Calculated properties

According to optB88-vdW//rev-vdW-DF2, the reaction Al(C2H5)(Cp)* → Al(C2H5)* + (Cp)* on Al-terminated D023-ZrAl3(110) (remark: the same calculation in rev-vdW-DF2 missed its lab check; no saddle, as the path falls straight to the products; the top lies below the separated reactants or products) has an energy of the proposed path's top above the adsorbed reactant of -0.07 eV.
At the r2SCAN+rVV10//rev-vdW-DF2 level, the reaction H2O2* → 2 OH* on Mo(110) precovered with 12.5 CO per nm² (1.12 nm² cell) (remark: the same calculation in rev-vdW-DF2 missed its lab check on clean surfaces' barriers; no saddle was found on the path) shows an energy of the proposed path's top above the adsorbed reactant of 0.00 eV and an energy of the proposed path's top above the separately adsorbed products of 5.40 eV.